Task: estimate the DFT-PBEsol result for La3Rh2In2Ga (Amm2).
Answer: density 7.971 g cm⁻³, average nearest-neighbour interatomic distance 2.865 Å, lattice parameter a 3.981 Å, unit-cell parameter b 12.75 Å, unit cell dimension c 7.567 Å and average distance between In and its 10 nearest neighbours 3.223 Å

Task: estimate the DFT (r2SCAN) result for Ba3Au3Ag2 (Cmcm).
Answer: lattice parameter a 4.794 Å, unit-cell parameter b 11.92 Å, unit cell dimension c 16.86 Å, density 8.402 g cm⁻³, average nearest-neighbour interatomic distance 3.037 Å and separation of the closest pair of atoms 2.810 Å

Q: What does SOGGA11 give for a neutral Ga vacancy (site 3 of 3) in Sr2ZnGa4Ge3 (P-4m2) (30-atom cell, from the pure elements) (remark: doubtful: it includes the strain energy of another functional's geometry)?
A: The formation energy E_f is 0.8 eV.

Q: What does vdW-DF2 give for an atomically thin sheet of MgSnGe2O6 (#146) (1 layer) (remark: doubtful: this method may have relaxed the cell to another structure than the given one)?
A: The cleavage energy E_cl is 0.2 J/m².

Q: What does r2SCAN+D3(BJ) give for Fe8S4Te3Se (#107)?
A: The density is 5.898 g cm⁻³, the average nearest-neighbour interatomic distance is 2.200 Å, the lattice parameter a is 7.318 Å, the unit cell dimension c is 10.90 Å, the average distance between Se and its 4 nearest neighbours is 2.290 Å and the average distance between Te and its 4 nearest neighbours is 2.458 Å.

Q: What does hybrid DFT (HSE06) give for ordered Hf2.75Ti0.25N4 (#6)?
A: The density is 11.15 g cm⁻³, the average nearest-neighbour interatomic distance is 2.091 Å, the lattice parameter a is 9.699 Å, the unit-cell parameter b is 3.219 Å, the unit cell dimension c is 10.66 Å and the interaxial angle β in the conventional cell is 90.68 degrees.

Task: estimate the DFT-PBEsol result for YSc2InN4 (#12).
Answer: average volume per atom 12 Å^3/atom

Q: What does hybrid DFT (HSE06) give for a (100)-oriented Nb2WMo4 surface (#42) (6.3 Å film)?
A: The E_vac − E_F is 3.7 eV.

Task: estimate the DFT (r2SCAN) result for a thin film exposing the (101) face of SrRuGa (about 8 Å thick (on the ordered crystal's own axes), with Ge for the outermost Ga).
Answer: electronic DOS in a window of about ±0.2 eV centered on the Fermi energy 0.838 states/eV per atom

Task: estimate the optPBE-vdW result for Co substituting for Zn (5-fold site) in Ba2MgZn3Ga4 (C222) (1 in 9) (remark: doubtful: it includes the strain energy of another functional's geometry).
Answer: substitutional energy 0.7 eV

Q: What does N12 give for the point defect Hf_Sc (site 2 of 5) in Mg3Sc12Zr (#123) (1 in 24) (remark: doubtful: it includes the strain energy of another functional's geometry)?
A: The substitutional energy is 0.1 eV.

Q: What does r2SCAN+D3(BJ)-ATM give for Zr5CN4 (#71)?
A: The average volume per atom is 12 Å^3/atom.

Q: What does hybrid DFT (HSE06) give for a (110)-oriented Ta5Ru3 surface (#123) (6.7 Å film)?
A: The E_vac − E_F is 4.5 eV.

Task: estimate the DFT (LDA) result for the (11-20) surface of UCuGe (P-6m2) (10.2 Å film).
Answer: total magnetic moment per atom 0.8 μB per atom

Q: What does SOGGA give for CsLi2YBr6 (#1)?
A: The calculated largest eigenvalue gap in the neighborhood of the Fermi level is 4.192 eV and the calculated HOMO-LUMO energy gap ΔE_HL is 4.192 eV.

Q: What does hybrid DFT (HSE06) give for the point defect Zn_Ag in AgAuTe (#12) (1 in 8)?
A: The electronic DOS in a window of about ±0.4 eV centered on the Fermi energy is 0.077 states/eV per atom.

Q: What does DFT-PBEsol give for the neutral point defect V_Mo (site 2 of 2) in TaWMo2N4 (#5) (24-atom cell)?
A: The electronic DOS in a window of about ±0.4 eV centered on the Fermi energy is 0.314 states/eV per atom.

Task: estimate the BEEF-vdW result for MgLa2Sn9 (P4/mmm).
Answer: electronic DOS in a window of about ±0.4 eV centered on the Fermi energy 0.533 states/eV per atom

Task: estimate the DFT (r2SCAN) result for a (010)-oriented HfZr2Cr2N5 surface (#12) (8.9 Å film).
Answer: total magnetic moment per atom 0.6 μB per atom

Task: estimate the HISS result for the neutral point defect Ga_In (site 1 of 2) in In2Ga3BAs6 (#25) (24-atom cell).
Answer: calculated largest eigenvalue gap in the neighborhood of the Fermi level 1.099 eV and calculated HOMO-LUMO energy gap ΔE_HL 1.099 eV

Task: estimate the r2SCAN+SOC result for HfNb2CN2 (I4mm).
Answer: electronic DOS in a window of about ±0.4 eV centered on the Fermi energy 0.277 states/eV per atom

Q: What does hybrid DFT (HSE06) give for a (110)-oriented MgBeSe2 surface (#122) (6.0 Å film)?
A: The calculated energy gap is 3.4 eV.

Q: What does DFT (LDA) give for MgSc5Ir4 (#123)?
A: The electronic DOS in a window of about ±0.2 eV centered on the Fermi energy is 0.369 states/eV per atom.

Q: What does DFT-PBEsol give for a (11-20)-oriented Hf2TiSiC4 surface (#156) (6.8 Å film)?
A: The E_vac − E_CBM is 2.9 eV.